Task: estimate the r²SCAN with HSE06 band edges result for a vacancy on the Ti sublattice in BaSr$_{3}$Ti$_{4}$O$_{12}$ (space group I4mm, no. 107) (remark: further charges may be stable; By its imaginary polar vibration the perfect crystal would distort at 0 K, and these numbers are for the undistorted form).
Answer: ZPL position for electron capture by a center of charge +1 2.26 eV, lattice relaxation energy for electron capture by the +1 charge state 1.13 eV, average phonon energy for electron capture in charge state +1 95 meV, Huang–Rhys factor S (lower bound, electron capture, q = +1) 12.0, classical nonradiative multiphonon (NMP) barrier for electron capture in charge state +1 0.28 eV and emission peak energy for radiative electron capture in charge state +1 1.13 eV

Q: What does r²SCAN+rVV10 give for the (001) surface plane of PbCl2-type europium(II) chloride (Cl termination above Eu, Cl and Cl)?
A: The displacement of surface chlorine atoms away from the middle of the slab is 0.13 Å.

Task: estimate the HSE06 hybrid DFT result for an Y-on-Mo antisite defect in Y$_{2}$MoO$_{3}$(SeO$_{3}$)$_{3}$ (space group P$\bar{1}$, no. 2).
Answer: (2+/-) CTL above the VBM 1.75 eV, (2+/-) CTL below the CBM 2.43 eV, (-/3-) CTL above the VBM 3.02 eV and (-/3-) CTL below the CBM 1.16 eV

Q: What does HSE06 hybrid DFT give for V on Ga's site in GaVO4 (space group C2/m) (remark: further charges may be stable)?
A: The (2+/0) CTL above the VBM is 2.10 eV, the (2+/0) CTL below the CBM is 1.61 eV, the (0/-) CTL above the VBM is 2.89 eV and the (0/-) CTL below the CBM is 0.82 eV.

Task: estimate the r²SCAN+rVV10 result for Mg3(TeO3)2Cl2 (space group C2/m).
Answer: electron affinity of the monolayer 2.28 eV, layer thickness d (between outermost atomic centres) 4.70 Å, bulk interlayer spacing 7.22 Å and minimum interlayer atom–atom distance 3.52 Å

Task: estimate the r²SCAN with HSE06 band edges result for substitutional Mg on the In site in corundum-type indium(III) oxide (space group R$\bar{3}$c, no. 167) (remark: further charges may be stable).
Answer: emission FWHM at room temperature for electron capture in charge state 0 0.60 eV

Q: What does r2SCAN meta-GGA give for the (21$\bar{3}$0) surface plane of wurtzite beryllium telluride (BeTe termination above BeTe)?
A: The displacement of surface beryllium atoms away from the middle of the slab is -0.54 Å and the displacement of surface tellurium atoms away from the middle of the slab is 0.12 Å.

Task: estimate the r2SCAN meta-GGA result for the (001) surface of TmFe2Si2 (space group I4/mmm) (ending in half a plane of Tm over Si).
Answer: work function Φ 2.75 eV

Q: What does r2SCAN meta-GGA give for the (100) surface plane of GdFeO3-type BiRhO$_{3}$ (2 O termination above Bi)?
A: The tensile surface stress τ averaged over in-plane directions is 1.5 N/m.

Task: estimate the r2SCAN meta-GGA result for the (110) surface plane of Nb$_{3}$B$_{3}$C (space group Cmcm, no. 63) (Nb termination above Nb and C).
Answer: work function Φ 4.02 eV

Q: What does r²SCAN+rVV10 give for BiInTeS$_{2}$ (space group P2$_{1}$/m, no. 11)?
A: The calculated 1L band gap is 1.26 eV, the calculated smallest direct gap of the isolated layer is 1.29 eV and the calculated energy gap of an isolated layer including spin–orbit effects is 1.19 eV.

Q: What does r2SCAN meta-GGA give for a vacancy on the Zn sublattice paired with substitutional Sn on the Ga site in IGZO (space group P2/m, no. 10) (an ordered alloy)?
A: The metastable (0/-) CTL above the VBM is 0.23 eV.